Compound	Symmetry	System	Theory	Remark	Surface energy σ [J/m^2]
HfAuCuIn	F-43m	(110) face, thickness t = 9.2 Å	r²SCAN+SOC	doubtful: it includes the strain energy of another functional's geometry	1.30
AuCu2Sn3	P-3m1	(10-10) surface, 3.6 Å film	HSE06	doubtful: it includes the strain energy of another functional's geometry	0.61
Pt$_{3}$AuZn$_{2}$	P4/mmm	(110) face, thickness t = 6.0 Å	PET-MAD-S 1.6 (machine-learned potential)	-	1.64
Y$_{4}$ZnAl$_{3}$	P4/mmm	(110) face, thickness t = 10.0 Å	PBEsol	-	1.21
SrTcO$_{3}$	C2/m	(100) face, thickness t = 12.2 Å	r²SCAN	-	0.52
TaIr$_{3}$	R-3m	(0001) face, thickness t = 4.5 Å	LDA	doubtful: it includes the strain energy of another functional's geometry	3.41
Pd3CuGa2	Ibam	(010) surface, 13.1 Å film	r²SCAN	-	1.17
BaCrS$_{3}$	P6$_{3}$/mmc	(10-10) face, thickness t = 5.7 Å	PBEsol+SOC	-	0.33
Ti$_{5}$RuFe$_{4}$	P4/mmm	(110) face, thickness t = 8.3 Å	LDA	doubtful: it includes the strain energy of another functional's geometry	3.08
TiVZn$_{4}$	P4/mmm	(110) face, thickness t = 9.6 Å	r²SCAN	doubtful: the cell isn't fully relaxed	1.35
PdTeSe	P2$_{1}$/m	(010) face, thickness t = 5.9 Å	PBEsol	-	0.73
Ag$_{2}$PbMnCl$_{6}$	R-3	(11-20) face, thickness t = 13.3 Å	r²SCAN+rVV10	doubtful: it includes the strain energy of another functional's geometry	0.33
B-ditantalum pentoxide	C2/c	(001) face, thickness t = 10.7 Å	HSE06	-	1.62
MgTaRh2	I4/mmm	(100) surface, 8.4 Å film	rev-vdW-DF2	doubtful: it includes the strain energy of another functional's geometry	2.11
CrRu$_{2}$Zn	P4/mmm	(110) face, thickness t = 4.1 Å	PBEsol	-	2.55
YNi$_{2}$Zn	Pmma	(001) face, thickness t = 13.0 Å	PBEsol	-	1.04
Pt3Pd	P63/mmc	(0001) surface, 9.3 Å film	PBEsol	-	1.61
Ta$_{3}$W$_{2}$Mo$_{3}$	Immm	(010) face, thickness t = 4.5 Å	r²SCAN+SOC	doubtful: it includes the strain energy of another functional's geometry	3.11
PtAuCuIn	I-4m2	(100) face, thickness t = 4.0 Å	PBEsol	-	1.27
ScIrO4	P21/c	(001) surface, 7.0 Å film	SevenNet-0 (machine-learned potential)	-	0.82
LaZr$_{2}$Ir$_{2}$	I4/mmm	(100) face, thickness t = 6.8 Å	PET-OMAD-S (machine-learned potential)	-	1.57
MgCdTe$_{2}$	C2/m	(010) face, thickness t = 6.3 Å	r²SCAN	-	0.57
Co$_{3}$Pt$_{4}$Cu	P4/mmm	(110) face, thickness t = 7.6 Å	HISS	doubtful: it includes the strain energy of another functional's geometry	1.83
AlCu	P2$_{1}$/m	(010) face, thickness t = 11.9 Å	vdW-DF-C09	-	1.78
Cs2CrF6	Fm-3m	(110) surface, 12.6 Å film	r²SCAN+rVV10	doubtful: it includes the strain energy of another functional's geometry	0.10
In$_{2}$AlP$_{3}$	Cm	(010) face, thickness t = 6.1 Å	PBEsol	-	0.86
Ni2MnIn	Fm-3m	(110) surface, 4.2 Å film	PBEsol	-	1.53
TaRh$_{2}$	Cmcm	(010) face, thickness t = 11.9 Å	HSE06	doubtful: it includes the strain energy of another functional's geometry	2.76
Sc$_{5}$Ru$_{4}$Ga	P4/mmm	(110) face, thickness t = 9.1 Å	MACE-MPA-0 (machine-learned potential)	-	1.68
TiMo$_{6}$	Fmmm	(001) face, thickness t = 15.4 Å	N12	doubtful: it includes the strain energy of another functional's geometry	3.12
Li3Ba2TaN4	C2/c	(001) surface, 9.6 Å film	MACE-MPA-0 (machine-learned potential)	-	0.63
Ru$_{3}$RhAl$_{4}$	P4/mmm	(110) face, thickness t = 6.3 Å	HSE06	doubtful: it includes the strain energy of another functional's geometry	2.40